crystal	symmetry	case	theory	remark	result
H interstitial in 2:1:1 (In:Ga:Zn) amorphous In-Ga-Zn oxide	-	q = -1, hydroxyl site: O coordinated by Zn (1.94 Å), Zn (2.10 Å), In (2.21 Å), next O 1.36 Å away from H	r2SCAN meta-GGA	a learned potential made the glass; this method's wavenumbers just missed their lab check	harmonic vibrational frequency of the O-H stretch 2016 cm-1; O–H bond distance 1.060 Å; Bader charge of the hydrogen atom 0.62 e
surface reaction H$_2$(ad) → 2 H(ad) on Mo(110) with coadsorbed C$_6$H$_6$ (1.1 nm⁻²)	-	1.75 nm² surface supercell	RPBE//rev-vdW-DF2	-	activation energy from the adsorbed reactant 0.07 eV; E$_a$,rev (from separately adsorbed products) 1.06 eV; E$_{TS}$ relative to the gas-phase reactant -0.12 eV
S at a subsurface interstitial site of the Al/Sc-terminated Al$_3$Sc(111) surface	-	most stable subsurface site at depths of 2.15 to 4.3 Å, 1.1 S per nm²	RPBE on rescaled rev-vdW-DF2 geometries	the same calculation in rev-vdW-DF2 missed its lab check on pure metals; metastable, as a structure with a displaced host atom lies over 1 eV lower	sulfur absorption energy from H$_2$S gas with release of H$_2$ gas (positive = endothermic) 1.80 eV; energy relative to adsorbed S 3.60 eV
sigma-5 (210)[001] symmetric tilt grain boundary in fcc Cu with Ge impurity	-	solute concentration at the boundary of 1 atom/0.86 nm²	r2SCAN meta-GGA	only its sign was checked against measurements	Rice-Wang embrittlement energy per solute atom, signed negative for embrittlers and positive for cohesion enhancers, solute at its lowest-energy site on either fracture surface -0.57 eV; change in the Griffith work of interfacial separation due to the solute (most stable site on either fracture surface) -0.11 J m⁻²
single gas-phase pair of neutral B and I atoms	-	state: lowest found, ratio: interaction energy / unscreened nuclear repulsion energy	scalar-relativistic r²SCAN	not checked against measurements	V(r)/[Z₁Z₂e²/(4πε₀r)] at a separation of 1.1 Å 0.0113; V(r)/[Z₁Z₂e²/(4πε₀r)] at a separation of 1.2 Å 0.00775; V(r)/[Z₁Z₂e²/(4πε₀r)] at a separation of 1.3 Å 0.00499; V(r)/[Z₁Z₂e²/(4πε₀r)] at a separation of 1.4 Å 0.00290; V(r)/[Z₁Z₂e²/(4πε₀r)] at a separation of 1.5 Å 0.00134; V(r)/[Z₁Z₂e²/(4πε₀r)] at a separation of 1.6 Å 0.000193
gaseous GaMe2	-	name: dimethylgallium	binary-encounter-Bethe (BEB) theory on Hartree-Fock orbitals with an ωB97M-V threshold	not checked against measurements	k$_{ion}$ (Maxwellian electrons, k$_{BT}$ = 2 eV) 6.7e-16 m³/s; k$_{ion}$ (Maxwellian electrons, k$_{BT}$ = 3 eV) 3.5e-15 m³/s; k$_{ion}$ (Maxwellian electrons, k$_{BT}$ = 5 eV) 1.7e-14 m³/s; k$_{ion}$ (Maxwellian electrons, k$_{BT}$ = 10 eV) 7.4e-14 m³/s
gas-phase dissociation ScCl3(SMe2)⁻ → ScCl2(SMe2)⁻ + Cl	-	-	ωB97M-V//ωB97X-D3(BJ)	not checked against measurements; a ground state's spin is unsure	energy of dissociation at 0 K 5.72 eV
the first transition state in the aqueous cleavage of the Si-N bond of Si(NH2)2(OH)-NHSiH3 (a cluster model of silicon nitride) by H2F3⁻	-	3 further explicit waters, etchant at 1 mol/L, associative path; at this point: Si-F forms	ωB97M-V/SMD//B3LYP-D4	-	Si-N WBO (bond to leaving group) 0.82; IAO partial charge of the central Si 1.81 e; net atomic charge of the leaving N from IAO population analysis -1.18 e; Wiberg bond index (WBI) for the incipient Si–F bond 0.13
copper dialuminide	I4/mcm	interstitial Cl ($\mathrm{Cl_{i}}$) diffusion, in the (001) plane, where transport is slowest	r²SCAN + harmonic transition-state theory	not checked against measurements; most of the impurity would be trapped at vacancies, so a measured diffusivity would be lower	common logarithm of the diffusion constant in m² s⁻¹ at 100 °C -33.6; common logarithm of the diffusion constant in m² s⁻¹ at 400 °C -21.3; common logarithm of the diffusion constant in m² s⁻¹ at 800 °C -15.6; apparent activation energy of the diffusion coefficient at 400 °C 2.05 eV; log10 of the diffusion pre-exponential factor D$_0$ (m²/s) at 400 °C -6.0
tetragonal P42/nmc phase of HfO$_2$ with P substituting on 12.5% of the cation sublattice, charge-balanced by vacancies on 3.12% of the cation sites	-	stress-free, Hf$_{27}$P$_4$O$_{64}$ SQS supercell, one configuration	r²SCAN+rVV10	not checked against measurements; the tetragonal cell is distorted, and is tetragonal only on average	smallest pseudocubic lattice constant 4.984 Å; middle pseudocubic lattice parameter 5.020 Å; longest pseudocubic lattice parameter 5.299 Å
wurtzite AlN with 41.7% Sc on the cation sublattice	-	(0001) thin film under -3% biaxial strain, one quasirandom Al$_{28}$Sc$_{20}$N$_{48}$ supercell, monodomain state	r2SCAN meta-GGA	not checked against measurements	piezoelectric constant e$_{33}$ 1.52 C/m²; piezoelectric constant e$_{31}$ -0.75 C/m²; piezoelectric constant e$_{15}$ -0.44 C/m²; e31,f -1.55 C/m²
SiH$_3$(NiPr$_2$) adsorbed at the bare (100) facet of MgO	-	molecular adsorption, coverage 0.71 nm⁻²	r²SCAN+rVV10	not checked against measurements	electronic adsorption energy ΔE$_{ads}$, exothermic negative -1.09 eV
cyclo[CH(SiH2)CHCHCHCH] adsorbed on Si-terminated C49-TiSi2(021) (axes a < c < b)	-	-	rev-vdW-DF2	-	shortest Si_ads–Si_surf distance 2.66 Å; closest Si(ads)–Ti(surf) contact 2.72 Å; closest H(ads)–Ti(surf) contact 1.93 Å; closest C(ads)–Si(surf) contact 1.95 Å; maximum Si–H bond distance in the adsorbate 1.62 Å; intra-adsorbate Si–C bond length 1.96 Å
amorphous InGaZnO4 of low density (5.53 g/cm³)	-	metal with a share of the trapped electrons at an O vacancy (charge 0)	r²SCAN ΔSCF	not checked against measurements; a learned potential made the glass; some sites may ionize in a larger cell; some sites include a lasting rearrangement of the glass	mean Ga 2p core-level binding-energy shift over 22 Ga sites (relative to the Ga mean in the defect-free film) -0.48 eV; Ga 2p BE shift vs. the defect-free film's Ga mean (lowest of 22 Ga sites) -1.22 eV; Ga 2p BE shift vs. the defect-free film's Ga mean (highest of 22 sites occupied by Ga) 0.27 eV; 1σ of the Ga 2p CLS (N = 22 sites with Ga as that atom) 0.32 eV; mean In 3d core-level binding-energy shift over 25 In sites (relative to the In mean in the defect-free film) -0.30 eV; In 3d BE shift vs. the defect-free film's In mean (lowest of 25 In sites) -1.34 eV
polar o-ZrO$_2$ co-doped on the cation sublattice with Al (6.25%) and Ta (6.25%)	-	unstressed, a single quasi-random Zr$_{28}$Al$_2$Ta$_2$O$_{64}$ supercell, uniform P reversal in which polar and spacer layers trade places	r²SCAN+rVV10	the band's highest image may be no saddle; another path to the same state is lower	volume per cation at the transition state 35.97 Å^3; calculated VBM–CBM gap (at the transition state) 4.55 eV
CuAu-ordered Ga$_{0.5}$Al$_{0.5}$As	-	substitutional Na impurity at the Ga site (NaGa), ordered structure, atoms exchanged with the bulk elements	rev-vdW-DF2 with HSE06 band edges	not checked against measurements	midgap formation energy 1.93 eV; favored charge state for the Fermi level at the gap center -2 e
gaseous OsS2	-	name: osmium disulfide	PBE0-D3(BJ)//ωB97X-D3(BJ)	-	E$_{elec}$(S = 2) − E$_{elec}$(S = 1) 0.40 eV
single gas-phase pair of neutral Zr and Cd atoms	-	lowest electronic state found, unrestricted calculation	scalar-relativistic r²SCAN	-	difference between the numbers of majority- and minority-spin electrons at 2.2 Å 4; difference between the numbers of majority- and minority-spin electrons at 2.4 Å 4; difference between the numbers of majority- and minority-spin electrons at 2.6 Å 4; difference between the numbers of majority- and minority-spin electrons at 2.8 Å 4
reaction of [Hf(O$_2$)(OH)$_4$(H$_2$O)]²⁻ with H$_2$O$_2$ in water to give [Hf(HO$_2$)(O$_2$)(OH)$_3$(H$_2$O)]²⁻ and H$_2$O	-	ligand, in any protonation state: peroxide	DLPNO-CCSD(T)/CBS//B3LYP-D4 plus ωB97M-V/SMD solvation with no outer waters	not checked against measurements, and ωB97M-V/SMD's mean absolute error on binding constants is 8.1 log units	decimal logarithm of the equilibrium constant K at 25 °C 2.6
adsorbate-free monoclinic HfO$_2$(-111) surface	-	ordered monolayer of the phosphonic acid C11H25O3P (R-PO(OH)2 → RPO3H* + H*, R = undecyl, H* on a surface anion), surface density 2.29 molecules per nm², 1 in each cell	rev-vdW-DF2	this kind of calculation missed its lab check; such changes were mostly too negative; protons moved, so the layer isn't quite the equation's product	change in work function after coating, taken as the vacuum-level step with band bending neglected -1.36 eV
gaseous Ru(allyl)(CO)	-	name: (allyl)(carbonyl)ruthenium	r²SCAN-D4//ωB97X-D3(BJ)	not checked against measurements; a ground state's spin is unsure	EA_ad 1.08 eV; anion vertical detachment energy 1.20 eV
native copper oxide, modeled as Cu$_2$O(100) with 5.6 bridging OH groups per nm², versus amorphous SiO$_2$ with 4.1 OH groups per nm²	-	initial uptake of tetrakis(dimethylamido)titanium with no inhibitor, at 10 Pa precursor	transition-state theory on HSE06-D3(BJ)//r²SCAN+rVV10 (no better than guessing on published processes)	r2SCAN+rVV10 missed its lab check on sticking probabilities; first steps on ideal surfaces, not a film's selectivity; one patch of a glass that a learned potential made; the slab has a lower form; this approach missed its lab check on selectivity; uptake on SiO2 may be too high	log10(rate on oxidised Cu / rate on SiO$_2$) at 150 °C 0.0; log10(rate on oxidised Cu / rate on SiO$_2$) at 250 °C 0.0; log10(rate on oxidised Cu / rate on SiO$_2$) at 350 °C 0.1
perovskite-phase BaTiO$_3$ with Ca occupying 1 of the Ba sites in 8 formula units	-	fully relaxed, R3m, pseudocubic setting, a ≤ b ≤ c	r²SCAN+rVV10	not checked against measurements; functionals give different space groups; the cell is polar, so this may be a frozen ferroelectric's response; includes local shifts around the defects	P$_{ionic}$ from formal oxidation states 24.4 μC/cm²
dissociation of adsorbed CH$_3$NCH into adsorbed CH$_2$NCH and H on Ir(111)	-	-	rev-vdW-DF2	-	d(C–H) at the transition state for the bond being cleaved 1.57 Å; rigid-slab imaginary frequency at the first-order saddle point, given as a positive number 824 cm-1; q$_{Bader}$(ads) at the TS -0.26 e; zero-point energy contribution to the forward activation barrier -0.18 eV